Simulation summary

Compound, Space group, System, Functional, Remark, Mean density of states in a window of roughly ±0.2 eV centred on E_F [states/eV per atom]
tetragonal lanthanum dicarbide, "I4/mmm, no. 139", "(110) face, 11.0 Å slab", DFT (PBE), -, 0.368
RuMo, "P6̄m2, no. 187", "(112̄0) face, 8.2 Å slab", DFT (PBEsol), -, 1.021
ordered HfS₀.₅SeTe₀.₅, "Pm, no. 6", "atomically thin sheet, 1 monolayer", DFT (LDA), doubtful, 0.116
B2 ScAg, -, "(110) face, 12.0 Å slab", WC, -, 0.932